{"formula": "RbMnI3", "sg": "P-1", "xc": "HSE06", "computed direct band gap [eV]": 4.32, "computed band gap including spin-orbit coupling [eV]": 4.12}
{"formula": "La6GeAs2S3", "sg": "C2/m", "xc": "r2SCAN+rVV10", "centroid of the occupied Ge 4p PDOS (EF = 0) [eV]": -1.25, "number of 4s electrons per arsenic atom in filled states": 1.5, "centroid of the occupied As 4s PDOS (EF = 0) [eV]": -10.41, "number of 4p electrons per arsenic atom in filled states": 3.7, "centroid of the occupied As 4p PDOS (EF = 0) [eV]": -2.44, "number of 3p electrons per sulfur atom in filled states": 4.6}
{"formula": "Ge2OF5", "sg": "C2/m", "xc": "r2SCAN", "computed direct band gap [eV]": 4.76}
{"formula": "Np(BH4)3", "sg": "Fm-3c", "xc": "r2SCAN", "magnetization M [μB/atom]": 0.25}